First-principles data

crystal & symmetry & system & functional & result \\
\hline
Zn3CdSSe2Te & Ima2 & - & HSE06 & formation energy referenced to the Amm2 phases of Cd4SSe2Te and Zn4SSe2Te 12.82 meV/atom \\
tetragonal GdRu4Sn6 & I-42m & (001) surface plane, 9.8 Å thick layer & PBEsol & WF 4.71 eV \\
Ag2SiSeTe2 & Cmc21 & (010) surface, 11.1 Å film & r²SCAN & calculated direct band gap 1.143 eV \\
tetragonal Ni8P & I4/mmm & (101) surface plane, 9.4 Å thick layer & HSE12s & calculated E_gap 0.00 eV \\
orthorhombic Li4CuNCl2 & Immm & (100) surface plane, 9.0 Å thick layer & EV93 & WF 2.82 eV \\
MgLa2Rh4Si3 & P-4m2 & neutral Rh-on-Si antisite (5-fold site), 30-atom cell, from the pure elements & r²SCAN & defect formation enthalpy ΔH_f 2.06 eV \\
BaBi2O6 & P-31m & Se substituting for O, 1 in 18 & MACE-MPA-0 (machine-learned potential) & energy of substitution 1.61 eV \\
Ta2AuAl & - & thin film exposing the (110) face, thickness of about 8 Å, with substitution of the outermost Al by In & PBEsol & average nearest-neighbor distance 2.746 angstrom; z_max − z_min of the atomic positions 7.093 angstrom; shortest interatomic distance between a substituted site and the remainder of the film 2.897 angstrom \\
orthorhombic TiNbNi & Ima2 & (010) surface plane, 6.1 Å thick layer & HSE06 & WF 3.45 eV \\
rhombohedral Pd3NiGa4 & R3 & substitutional Zn impurity at the Ga site (Zn_Ga) (next to 6 Ga, 1 Ni and 6 Pd), 25% Zn doping & r²SCAN & length of lattice vector a 6.847 angstrom; c-axis length 8.324 angstrom; average distance from the dopant site to its 13 nearest neighbors 2.762 angstrom; change in average atomic volume -0.610 % \\
tetragonal NbIn & I4/mmm & substitutional Tl impurity at the In site (Tl_In), 1 out of 12 & PBEsol & energy of substitution 0.43 eV \\
TaCo3Al2 & P4/mmm & - & r²SCAN & calculated E_gap 0.00 eV \\
orthorhombic WSTe & Imm2 & - & GW (G0W0 from r2SCAN) & calculated E_gap 1.07 eV \\
tetragonal MgWPt2 & P4/mmm & neutral Mg vacancy (V_Mg), 32-site supercell & r2SCAN+D3(BJ)+SOC & electronic density of states near the Fermi level (within about 0.4 eV) 0.447 states/eV per atom \\
monoclinic SrBiO2Br & P21/m & (010) surface plane, 8.5 Å thick layer & LDA & CBM depth below vacuum 2.83 eV \\
CuZnBi & F-43m & - & PET-MAD-S 1.6 (machine-learned potential) & incompressibility 75 GPa \\